platinum digermanide (Pnnm), Ga_Ge, +1% equibiaxial strain parallel to (100), Ga doping level 12.5%; DFT-PBE; electronic density of states near the Fermi level (within about 0.4 eV) 0.445 states/eV per atom